Simulation summary

Calculations on Rb2CsRhF6 [Fm-3m] with HSE06 hybrid DFT yield a volume of 21.1 A^3/atom.
Calculations on Sc3Hf2TaPt6 [Cmmm, #65] with HSE06 hybrid DFT yield a theoretical E_gap of 0.00 eV.